Q: What does r²SCAN on HSE06 geometries give for As on the Ga site neighboring a Ga vacancy in zinc blende gallium arsenide (charge 0, spin 1/2, about C1 symmetry, nucleus: As with 4 Ga at 2.45 to 2.47 Å, 4.05 Å from the atom with the most spin) (remark: probably depends on the cell's size; rough, as it's sensitive to the k-mesh)?
A: The arsenic-75 quadrupolar coupling constant C_Q is 8.02 MHz.